Q: What does r2SCAN+rVV10 give for Co2GaTaS6 (space group P63/mmc) (remark: the magnetic order is undecided)?
A: The magnetic moment is 0.02 μ_B/atom.

Task: estimate the r2SCAN+rVV10 result for Ru₃YP₄ (space group P1̄).
Answer: magnetic moment 0.00 μ_B/atom

Task: estimate the r2SCAN+rVV10 result for VSc₂CoN₄ (space group P1̄) (remark: the magnetic order is undecided).
Answer: magnetic moment 0.13 μ_B/atom

Task: estimate the r2SCAN+rVV10 result for HfGaScO₅ (space group P2/m).
Answer: magnetic moment 0.00 μ_B/atom